Relaxed structures from a DFT study of the aqueous cleavage of the In-O bond of InCl2(H2O)-OIn(OH)2(H2O) (a cluster model of In2O3) by F⁻; 3 further explicit waters

They can include metastable forms and fragments. Learned potentials proposed many of the starting structures.

The reactants' complex (2 Cl, 1 F, 12 H, 2 In and 8 O atoms, charge -1, singlet), relaxed in B3LYP-D4 in a continuum of water:
25
pbc="F F F"
O -1.466 -0.273 1.604
In -1.894 1.475 0.555
O -2.295 0.966 -1.421
O -3.036 2.824 1.58
O 0.11 2.114 0.206
In 1.572 0.716 -0.621
O 1.169 -0.364 1.321
Cl 3.607 1.711 0.395
Cl 1.833 1.814 -2.83
F 1.736 -2.776 0.593
O -0.863 -2.523 0.061
O -0.088 -0.493 -1.567
O 2.677 -1.213 -1.144
H -1.854 -0.276 2.492
H -3.112 0.45 -1.496
H -3.457 3.428 0.947
H 0.189 -0.343 1.532
H 1.394 -1.329 1.188
H 0.146 2.981 -0.227
H 0.07 -2.731 0.319
H -1.161 -1.839 0.705
H -0.938 0.04 -1.64
H -0.347 -1.287 -1.026
H 3.639 -1.139 -1.04
H 2.372 -1.932 -0.488

The products' complex (2 Cl, 1 F, 12 H, 2 In and 8 O atoms, charge -1, singlet), relaxed in B3LYP-D4 in a continuum of water:
25
pbc="F F F"
O 1.449 1.219 0.852
In 0.067 2.127 -0.436
O 0.544 1.441 -2.341
O -0.078 4.171 -0.25
O -1.663 1.201 0.303
In -0.227 -2.173 1.48
O -1.491 -1.366 -0.249
Cl 1.294 -2.688 3.372
Cl -0.093 -4.336 0.267
F -2.022 -2.526 2.461
O 0.403 -1.176 -2.214
O 1.511 -1.346 0.264
O -0.416 -0.043 2.313
H 2.243 1.753 0.999
H -0.039 1.851 -2.998
H 0.357 4.591 -1.008
H -0.944 -1.394 -1.071
H -1.668 -0.387 -0.103
H -2.464 1.733 0.186
H 0.607 -1.617 -3.051
H 0.457 -0.183 -2.376
H 1.257 -1.373 -0.693
H 1.611 -0.365 0.468
H 0.405 0.452 2.055
H -1.099 0.434 1.771

An intermediate (2 Cl, 1 F, 12 H, 2 In and 8 O atoms, charge -1, singlet), relaxed in B3LYP-D4 in a continuum of water:
25
pbc="F F F"
O 3.947 -0.45 1.944
In 1.992 -0.162 1.424
O 0.564 0.395 2.829
O 1.204 -1.677 0.227
O 1.64 1.462 0.097
In -0.333 1.775 -0.82
O -2.434 -1.074 -2.098
Cl -0.815 3.865 0.449
Cl 0.584 2.888 -2.857
F -2.26 1.503 -1.66
O -1.515 -2.034 0.425
O 0.175 -0.247 -1.74
O -1.269 0.645 0.923
H 4.176 0.156 2.666
H 0.381 -0.323 3.454
H 1.849 -2.37 0.023
H -2.544 -0.092 -1.997
H -2.809 -1.307 -2.959
H 2.009 2.294 0.432
H -0.53 -2.06 0.341
H -1.85 -1.934 -0.487
H 0.608 -0.847 -1.06
H -0.659 -0.702 -2.001
H -0.663 0.609 1.723
H -1.447 -0.31 0.72

An intermediate (2 Cl, 1 F, 12 H, 2 In and 8 O atoms, charge -1, singlet), relaxed in B3LYP-D4 in a continuum of water:
25
pbc="F F F"
O -0.239 2.127 -0.649
In 1.347 0.767 -0.867
O 2.244 1.224 1.022
O 2.963 0.934 -2.142
O 0.695 -1.069 0.003
In -0.709 -1.211 1.667
O 0.697 0.195 2.729
Cl 0.43 -3.256 2.544
Cl -2.399 -1.073 3.498
F -1.979 -2.217 0.299
O 0.228 0.016 -2.773
O -2.096 -1.08 -2.061
O -1.695 0.702 0.914
H -0.697 2.257 -1.493
H 1.365 0.645 2.06
H 3.74 1.185 -1.62
H 1.235 -0.256 3.398
H 2.333 2.181 1.141
H 0.422 -1.694 -0.685
H -0.64 -0.417 -2.517
H 0.728 -0.658 -3.261
H -2.753 -0.372 -1.982
H -2.062 -1.503 -1.161
H -2.008 1.26 1.642
H -1.149 1.31 0.292

An intermediate (2 Cl, 1 F, 12 H, 2 In and 8 O atoms, charge -1, singlet), relaxed in B3LYP-D4 in a continuum of water:
25
pbc="F F F"
O -2.109 -1.796 0.641
In -0.134 -1.962 1.239
O 1.16 -3.269 0.344
O -0.042 -1.824 3.28
O 0.489 0.017 0.499
In -0.278 0.823 -1.824
O -2.286 0.152 -1.025
Cl 0.173 -1.554 -2.397
Cl -1.117 1.532 -4.051
F 1.76 1.351 -2.111
O -0.413 2.097 1.742
O 3.017 0.401 -0.04
O -0.692 2.61 -0.78
H -2.414 -2.617 0.224
H 1.139 -3.063 -0.606
H 0.854 -2.047 3.577
H -2.722 0.879 -0.553
H -2.24 -0.63 -0.364
H 1.494 0.103 0.427
H -0.588 2.42 0.796
H 0.166 0.767 1.105
H 2.691 0.772 -0.904
H 3.475 -0.422 -0.267
H -0.1 3.313 -1.088
H -1.286 1.948 2.137

An intermediate (2 Cl, 1 F, 12 H, 2 In and 8 O atoms, charge -1, singlet), relaxed in B3LYP-D4 in a continuum of water:
25
pbc="F F F"
O -1.711 -0.596 -0.738
In 0.06 -1.704 -1.066
O 1.733 -0.564 -1.604
O 0.396 -3.192 0.336
O 0.494 -0.316 1.092
In 0.585 2.047 1.088
O 2.069 1.674 -0.523
Cl 0.582 4.499 0.786
Cl 2.28 1.84 2.878
F -1.095 1.955 2.347
O -1.994 -0.547 1.972
O -0.307 -2.629 -2.911
O -0.858 1.806 -0.61
H -2.349 -0.755 -1.45
H 1.828 -0.528 -2.568
H 0.416 -4.044 -0.124
H 2.984 1.697 -0.203
H 1.94 0.743 -0.989
H 1.244 -0.703 1.575
H -1.88 0.412 2.171
H -2.137 -0.584 0.995
H -0.333 -0.57 1.596
H -1.078 -3.21 -2.831
H -1.613 2.41 -0.532
H -1.255 0.859 -0.687

The products' complex (2 Cl, 1 F, 12 H, 2 In and 8 O atoms, charge -1, singlet), relaxed in B3LYP-D4 in a continuum of water:
25
pbc="F F F"
O -1.225 1.612 0.293
In 0.86 1.606 0.539
O 1.934 3.35 0.837
O 1.249 1.164 -1.513
O 1.596 -0.274 1.133
In -1.086 -2.291 -1.194
O -1.981 -0.226 -1.298
Cl 0.289 -4.374 -1.133
Cl -3.191 -3.209 -0.223
F -1.704 -2.464 -3.177
O 0.348 1.966 2.871
O 0.768 -1.273 -1.954
O -0.455 -1.762 0.9
H -1.688 1.595 1.144
H 2.394 3.571 0.013
H 0.714 1.723 -2.096
H -1.875 0.163 -2.18
H -1.669 0.497 -0.629
H 1.858 -0.257 2.065
H 1.14 2.175 3.393
H -0.024 1.172 3.29
H 0.938 -0.258 -1.77
H 1.576 -1.739 -1.689
H 0.393 -1.175 1
H -1.158 -1.291 1.376

The reactants' complex (2 Cl, 1 F, 12 H, 2 In and 8 O atoms, charge -1, singlet), relaxed in B3LYP-D4 in a continuum of water:
25
pbc="F F F"
O -0.966 -0.559 2.157
In -1.692 0.543 0.547
O -2.304 -1.41 -0.45
O -3.497 1.499 0.389
O -0.265 0.617 -1.021
In 1.871 0.292 -0.558
O 1.103 -1.408 0.764
Cl 4.202 -0.553 -0.283
Cl 2.396 2.043 -2.28
F -0.238 -2.732 -1.063
O 1.761 1.552 1.16
O -0.638 2.364 1.426
O 1.564 -1.325 -2.199
H -0.739 0.035 2.889
H -1.49 -1.966 -0.705
H -4.107 0.942 -0.117
H 0.395 -1.09 1.406
H 0.612 -2.033 0.165
H -0.339 1.45 -1.512
H 2.436 2.245 1.118
H -2.849 -1.973 0.122
H -0.782 3.164 0.895
H 0.368 2.125 1.325
H 2.355 -1.877 -2.312
H 0.841 -1.944 -1.863

A reactant or product on its own (2 Cl, 6 H, 2 In and 5 O atoms, singlet), relaxed in B3LYP-D4 in a continuum of water:
15
pbc="F F F"
O -0.999 3.155 0.331
In 0.206 1.524 0.447
O 2.016 1.496 1.379
O 0.513 0.874 -1.607
O -0.95 -0.185 0.965
In -0.608 -2.135 0.211
O -0.025 -1.596 -1.698
Cl -2.702 -3.293 0.275
Cl 1.088 -3.208 1.52
H -0.567 3.906 0.769
H 2.294 0.572 1.488
H -0.043 1.347 -2.248
H -1.247 -0.176 1.89
H 0.311 -0.142 -1.712
H 0.716 -2.138 -2.011
